DFT results

1. a free-standing (100) film of 6 cation layers cut from polar orthorhombic (Pca21) HfO2, polar axis c, 1×2 cell, bare, doped with 2 La for Hf and 1 O vacancy per 51 Å² cell, dopants in the middle layers: PBEsol on r²SCAN+rVV10 geometries (remark: not checked against measurements; the doped film is only metastable) ΔE_sol(La) (hex. La2O3 in, monoclinic HfO2 out) 0.855 eV per La, magnitude of the dopant-induced change in the vacuum potential step across the slab 0.73 eV
2. a free-standing (101) film of 6 cation layers cut from tetragonal (P42/nmc) ZrO2, indexed on a 3.6 × 3.6 × 5.2 Å cell, bare, doped with 1 La for Zr and 1 interstitial H per 45 Å² cell, dopants in the second cation layer: one-shot HSE06 on r²SCAN+rVV10 orbitals and geometries (remark: not checked against measurements) dissolution energy of hexagonal La2O3 together with H2O (displaced host cations form monoclinic ZrO2) -0.126 eV per La